Calculated properties

1. tetragonal Pd$_{12}$Mn$_3$Ge (P4/mmm, no. 123): r2SCAN heat of formation -0.35 eV atom⁻¹